First-principles data

| formula | space group | case | method | remark | me* [m_e] | experiment |
|---|---|---|---|---|---|---|
| GaAlN2 | P3m1 | -0.75% biaxial strain in the (11-20) plane | r2SCAN | - | 0.25 | - |
| Al4In3P5As2 | #8 | - | optB88-vdW | - | 0.11 | - |
| barium zirconate | #140 | - | PBE | - | 0.50 | - |
| zinc-blende gallium phosphide | - | +1.2% equibiaxial strain in (001) | GLLB-SC | - | 0.32 | GaP (F-43m): electron mass 0.254 m_e (n-type, cyclotron mass, B along [100], pulsed-field cyclotron resonance) |
| ordered MgS0.5Se0.5 | #123 | uniaxial strain ∥ [110]: -1.5% | WC | - | 0.32 | - |
| Pb4Cd4S7Se | Cm | - | PBEsol | - | 0.70 | - |
| HfFe2PbO6 | #146 | - | PW91 | doubtful | 8.62 | - |
| ordered AlAs0.75Sb0.25 | #8 | -0.5% equibiaxial strain in (010) | PBE | - | 0.11 | - |
| ordered Na0.5Li0.5NbO3 | #155 | - | PBE | doubtful | 0.59 | - |
| ordered Sb2S1.5Se1.5 | #26 | uniaxial strain ∥ [001]: +2.4% | PBE+D3(BJ) | - | 0.38 | - |
| ordered In0.2Ga0.2Al0.6P | #44 | +1.2% equibiaxial strain in (010) | PBE+D4 | - | 0.37 | - |
| VTa3O10 | #38 | - | PBE | doubtful | 1.36 | - |
| Cs2Au4CdS4 | Ibam | - | PBE | - | 0.49 | - |
| Sn2PbSiO8 | I-4m2 | - | PBEsol | doubtful: the gap is so narrow that the bands may be inverted | 0.13 | - |
| TlHClF | Ima2 | - | LDA | - | 0.38 | - |
| wurtzite AlSb | P63mc | -3% biaxial strain in the (0001) plane | GLLB-SC | - | 0.30 | unstrained AlSb (zincblende, F-43m): electron mass 0.39 m_e (X minimum) |